Simulation summary

At the r²SCAN level, Sc4Pd3PtZn2 (Cm) shows a calculated energy gap of 0.0 eV.
At the r²SCAN level, orthorhombic AuAlSr2 (Amm2, No. 38) shows a λep of 0.440 and a mean free path le of conduction electrons at room temperature of 5.487 nm.